First-principles data

According to r²SCAN+U+rVV10, BaSr2NiO4 (space group Immm) has a density of 5.81 g/cm³ and an energy above competing phases of 28 meV/atom.
At the r²SCAN level, Tc2FeGe (space group Fm-3m) shows a density of 10.06 g/cm³, an energy above competing phases of -5 meV/atom, a cohesive energy of 5.37 eV/atom and a states at Fermi level of 0.65 per eV per atom.
At the rev-vdW-DF2 level, HfIrTe (space group F-43m) shows a density of 12.56 g/cm³, an energy above competing phases of 399 meV/atom and a states at Fermi level of 1.83 per eV per atom.
At the r²SCAN level, Ti3Se4 (space group C2/m) shows a density of 5.41 g/cm³, an energy above competing phases of 10 meV/atom, a cohesive energy of 4.81 eV/atom and a states at Fermi level of 0.40 per eV per atom.
At the r²SCAN level, LaNiAs (space group P63/mmc) shows a density of 7.33 g/cm³, an energy above competing phases of 55 meV/atom, a cohesive energy of 4.99 eV/atom and a states at Fermi level of 0.37 per eV per atom.
Experiment gives HfSiTe (P4/nmm) a density of 8.47 g/cm³ (calculated from lattice parameters). According to r²SCAN, HfSiTe (space group P4/nmm) has a density of 8.06 g/cm³, an energy above competing phases of -10 meV/atom, a cohesive energy of 5.25 eV/atom and a states at Fermi level of 0.22 per eV per atom.
At the r²SCAN+rVV10 level, LaPaN2Se (space group P4mm) shows a density of 7.25 g/cm³ and a cohesive energy of 6.73 eV/atom.
According to r²SCAN+rVV10, AgCuI2 (space group I-42d) has a density of 5.81 g/cm³, an energy above competing phases of 26 meV/atom and a cohesive energy of 2.76 eV/atom.
At the r²SCAN+rVV10 level, MgZrRhTl (space group F-43m) shows a density of 9.33 g/cm³, a cohesive energy of 4.31 eV/atom and a states at Fermi level of 0.621 per eV per atom.
In experiments on Bi2Te3 (R-3m), the density is 7.74 g/cm³ (hexagonal, 298 K) and the cohesive energy is 2.34 eV per atom (heats of formation). According to GGA-PBE, Bi2Te3 (space group R-3m) has a density of 7.20 g/cm³, an energy above competing phases of -61 meV/atom and a cohesive energy of 2.70 eV/atom.
At the r²SCAN level, Pb2ZrTiO6 (space group R3) shows a density of 7.98 g/cm³, an energy above competing phases of 31 meV/atom and a cohesive energy of 5.92 eV/atom.
At the r²SCAN level, CsCaTaO4 (space group P4/nmm) shows a density of 6.19 g/cm³, an energy above competing phases of 48 meV/atom and a cohesive energy of 6.11 eV/atom.